{"formula": "product complex of the gas-phase ligand exchange Ni(CH2CHCH2)Cp + AlH3 → NiH(CH2CHCH2) + AlH2Cp", "case": "spin multiplicity 1", "xc": "ωB97M-V//ωB97X-D3(BJ)", "remark": "not checked against measurements", "ΔH(298 K) relative to separated reactants [kJ mol⁻¹]": -111.3}
{"formula": "AlHF adsorbate on the Al/Co-terminated CoAl(110) facet", "xc": "rev-vdW-DF2", "remark": "this method missed its lab check", "reaction energy for formation from Al(s) and HF(g) [eV]": -3.35}
{"formula": "Si(001)-(2×1) with no spectator adsorbates around the reaction site", "case": "reaction Ga(C2H5)2* → GaC2H5* + H* + C2H4(g) (β-hydride elimination; the group's β H atom goes to a surface Si atom that is three or more bonds from its site) at the two atoms of one dimer (Si-Ga(C2H5)2 and Si-H), 2.36 nm² supercell", "xc": "transition-state theory on HSE06-D3(BJ)//r²SCAN+rVV10", "remark": "not checked against measurements; the surface rearranged as it relaxed", "log10 of the rate coefficient in s⁻¹ for crossing the barrier from the path's starting point at 400 °C": 8.8, "log10 of the rate coefficient in s⁻¹ for crossing the barrier from the path's starting point at 600 °C": 9.6, "log10 of the rate coefficient in s⁻¹ for crossing the barrier from the path's starting point at 800 °C": 10.1, "log10 of the rate coefficient in s⁻¹ for crossing the barrier from the path's starting point at 1000 °C": 10.5}
{"formula": "N on O's site in amorphous InGaZnO4", "case": "at an O site originally bonded to Ga at 1.88 Å, Zn at 2.06 Å, Ga at 2.15 Å, In at 2.18 Å", "xc": "HISS", "remark": "a learned potential made the glass; not checked against measurements, and a related check on crystals missed; one site in one model; may include the glass's own relaxation; includes a lasting rearrangement of the glass", "(+/-) CTL below the CBM [eV]": 1.46, "(+/-) CTL above the VBM [eV]": 1.80}
{"formula": "surface-fluorinated monoclinic ZrO2(-111) (F coverage: 18.0 atoms/nm²)", "case": "ligand transfer F* + Sn(acac)2 → acac* + SnF(acac), which hands acac to a top Zr atom (originally bonded to 5 F and 3 O), 1.33 nm² supercell", "xc": "HSE06-D3(BJ)//r²SCAN+rVV10", "remark": "r2SCAN+rVV10 missed its lab check on barriers; a lower path may exist; the saddle covers only part of the step; the starting site has a lower form; the surface is metastable, as it has a lower form", "activation barrier relative to the adsorbed state [eV]": 0.23, "apparent activation barrier relative to the separated reactants [eV]": -0.73, "reverse activation energy from the adsorbed products [eV]": 1.44, "highest overall barrier between any state and a later state, with the desorption step counted [eV]": 1.40}
{"formula": "the reaction cyclo[C(CH2CH3)(SiCl)CHCHCHCH]* → (EtCp)* + SiCl* on Si-terminated CoSi2(111)", "xc": "RPBE//rev-vdW-DF2", "remark": "not checked against measurements", "reaction energy relative to isolated adsorbed species, without coadsorbate interactions [eV]": -0.53}
{"formula": "unsupported (0001) slab of corundum-type α-Ga2O3 (space group R-3c) containing 6 cation layers", "case": "indexing cell 5.0 Å × 5.0 Å × 13.4 Å, H2O uptake of 1 per 22 Å² per side", "xc": "LDA on r²SCAN+rVV10 geometries", "remark": "not checked against measurements", "energy relative to the bulk β (C2/m) phase and free H2O at 0 K [meV per cation]": 63.5, "energy of the crystal that it was cut from relative to the bulk β (C2/m) phase [meV per cation]": -6.1}
{"formula": "gaseous Fe(C4H6)", "case": "name: (butadiene)iron", "xc": "ωB97M-V without VV10//ωB97X-D3(BJ)", "remark": "not checked against measurements", "mean static electronic polarizability volume α′ [Å3]": 13.8}
{"formula": "Mo(NMe2)4 adsorbed on β-Si3N4(0001) with 6.0 F and 6.0 NH per nm²", "case": "non-dissociative adsorption, θ = 0.67 nm⁻²", "xc": "r²SCAN+rVV10", "remark": "not checked against measurements", "ΔE_ads (negative means binding) [eV]": -0.62}
{"formula": "(101) surface of α-cristobalite SiO2 with a single-silanol density of 4.9 nm⁻²", "case": "O atom (in C2H6GaO3; bonded to H and O; accepting 2 H bonds from O, donating an H bond to O) of the adsorbed product of the step O-GaMe2* + O3 → O-GaMe(CH2-OOOH)* (earlier: GaMe3 binds at O-H and loses Me as CH4), adsorbate coverage of 0.61 per nm²", "xc": "PBEsol ΔSCF on r²SCAN+rVV10 geometries", "remark": "its lab check passed, but had no case like this; the product may have lower forms", "O 1s core-electron binding energy (CEBE) from the adsorbate-free substrate's vacuum level on a scale anchored to one measured line [eV]": 538.69, "O 1s chemical shift referenced to the substrate's own O 1s line [eV]": 0.75}
{"formula": "a free-standing (101) film of 6 cation layers cut from rutile (P42/mnm) TiO2", "case": "bare", "xc": "r²SCAN+rVV10", "remark": "not checked against measurements; the k-mesh can miss a band edge", "ionisation potential averaged over the two faces [eV]": 6.97, "electron affinity χ (two-surface average) [eV]": 4.58, "computed band gap (counting any surface states) [eV]": 2.40}
{"formula": "CoSi thermal ALD (CpCo(CO)2 → Si3H8) on Co/Si-terminated CoSi(100)", "case": "doses: 10 Pa for 2 s then 100 Pa for 10 s, with 5 s purges", "xc": "a mean-field microkinetic model on optB88-vdW//rev-vdW-DF2 (worse than guessing on published processes)", "remark": "this model missed its lab check; growth from the precursor alone may be false; the model has no sink for the precursor's carbon, so any that stays limits growth; self-limited growth, off the film's composition, with solid C favoured", "net Co growth per cycle at 400 °C [atoms/nm²]": 0.85, "net Si growth per cycle at 400 °C [atoms/nm²]": 1.7}
{"formula": "amorphous Ga-Zn-O with Ga:Zn = 5:1", "case": "Ga atom (with a share of the trapped electrons; neighbours O at 1.90, 1.90 and 1.96 Å; H at 1.86 Å; nearest metal Ga at 2.43 Å; 1.58 Å from the defect) at an O vacancy holding one H (charge -1; as H on metal; the missing O was bonded to 3 Ga; nearest metals Ga at 1.6 Å, Ga at 1.8 Å, Ga at 2.1 Å, Ga at 3.4 Å and Ga at 3.4 Å)", "xc": "LAK on r²SCAN geometries", "remark": "such values missed their lab check; a learned potential made the glass; metals trap two of the electrons, and in HSE06 such forms are almost never as stable as charge +1", "C_Q(⁷¹Ga) [MHz]": -21.4, "EFG tensor asymmetry": 0.13}
{"formula": "(111) surface of rhodium with one adatom", "case": "reaction Rh* + 2 HCl(g) + PMe3(g) → RhCl2(PMe3)(g) + H2(g) at the added Rh atom (originally bonded to 3 Rh), 1.55 nm² supercell", "xc": "r²SCAN+rVV10", "remark": "not checked against measurements; r2SCAN+rVV10's magnetism here may be an artefact", "overall reaction energy per removed atom [eV]": -1.62}
{"formula": "Ru(0001), with a full layer of H in fcc hollows", "case": "Si atom (in C6H19N2Si, which has no bond to the surface; bonded to 2 N and 2 C) of reacted SiMe2(NMe2)2 (turned into C6H19N2Si (with H from the slab, with no bond to the surface)), coverage 0.99 per nm²", "xc": "PBEsol ΔSCF on r²SCAN+rVV10 geometries", "remark": "its lab check passed, but had no case like this; other products may be lower; the hole is probably overscreened in this small cell; a charge-transfer final state, so the main line may lie higher", "Si 2p3/2 XPS peak position on a Fermi-referenced binding-energy scale calibrated with one measured line [eV]": 102.82}
{"formula": "amorphous In-Ga-Zn oxide (In:Ga:Zn = 4:2:3)", "case": "O atom (bonded to 2 In and 2 Ga; 2.85 Å from the defect) at interstitial H (charge -1; as H on metal; nearest metals Zn at 1.6 Å, Zn at 2.0 Å, Ga at 2.5 Å, In at 3.2 Å and In at 3.2 Å)", "xc": "LAK on r²SCAN geometries", "remark": "such values missed their lab check; a learned potential made the glass; usually not the lowest form at this charge", "¹⁷O quadrupolar coupling constant C_Q [MHz]": 3.17}
{"formula": "amorphous SiO2 network averaging 1/6 OH group per Si atom (model stoichiometry Si36O75H6)", "case": "one HCl molecule", "xc": "rev-vdW-DF2 on r²SCAN+rVV10 geometries", "remark": "not checked against measurements; the glass is a bond-switching model; in some cells the top is approximate, as no saddle converged, or a lower path may be missing", "energy barrier for permeation from the gas phase to the highest saddle point on the most favourable path through the glass, median across 5 simulation cells [eV]": 0.74, "activation energy for diffusion, from the most stable site to the top of the easiest path through the glass (median of 5 cells) [eV]": 1.09}
{"formula": "Ni/Si-terminated NiSi(111) with one Ni atom 0.5 Å below the surface replaced by In", "case": "axes chosen so that b < a < c", "xc": "RPBE on rescaled rev-vdW-DF2 geometries", "remark": "the same calculation in rev-vdW-DF2 missed its lab check on pure metals; a host atom moved far off its site; reference state: metastable, as a structure with a displaced host atom lies over 1 eV lower", "solute segregation energy (zero at the corresponding site 4.0 Å deep, negative where this site is more stable) [eV]": -2.88}
{"formula": "amorphous HfO2 with 6.7 OH per nm²", "case": "reaction Hf(NEtMe)4 → HfC12H32N4(H)* (in which the surface's O-H bond parts, with what it took from the surface in brackets; Hf(NEtMe)4 = tetrakis(ethylmethylamido)hafnium) at a full inhibitor layer of acetic acid (bound by AcOH + OH* → C2H3O2* + H2O; 6.7 per nm²), less one molecule per cell,, 1.19 nm² cell", "xc": "ωB97M-V//r²SCAN+rVV10", "remark": "not checked against measurements; crowded by its periodic images; one patch of a glass that a learned potential made", "activation energy from the adsorbed state [eV]": 0.80}
{"formula": "electron-induced heterolytic dissociation Se(SiH3)2 → Se(SiH3)⁻ + SiH3⁺ in the gas phase", "xc": "ωB97M-V//ωB97X-D3(BJ)", "remark": "not checked against measurements", "thermodynamic energy threshold E_thr at 0 K [eV]": 8.64}
{"formula": "MoO2I_ads → MoO2_ads + I_ads on silicon-terminated Mo3Si(110)", "xc": "r²SCAN+rVV10//rev-vdW-DF2", "remark": "this method puts whole depositions too far uphill", "reaction energy relative to isolated adsorbed species, without coadsorbate interactions [eV]": 0.06}
{"formula": "[Au(C3H4N2)(OH)] (solvent: water)", "case": "linear, singlet, ligand bound by 1 ring N, protonated at ring N; ligand, in any protonation state: imidazole", "xc": "B3LYP-D4/C-PCM with no outer waters", "bond distance between the gold centre and the N donor in the ligand ring [angstrom]": 2.030, "Au–OH distance [angstrom]": 2.013}
{"formula": "intermediate along the PtCl2(CO)2 + SiH2Cl2 → Pt(SiHCl2)Cl(CO)2 + HCl silylation pathway in the gas phase", "case": "singlet state, reacting bonds present: old Pt–Cl and new Pt–Si only", "xc": "ωB97X-D3(BJ)", "r(H–Cl) for the bond made in the reaction [angstrom]": 2.71, "Mayer bond order of the H–Cl bond formed in the reaction": 0.03}
{"formula": "CHCHCCCH2CHC* dissociation to CCHCH2CCCHC* + H* at the (111) surface of iridium", "xc": "optB88-vdW//rev-vdW-DF2", "remark": "not checked against measurements", "reaction energy relative to isolated adsorbed species, without coadsorbate interactions [eV]": 0.34}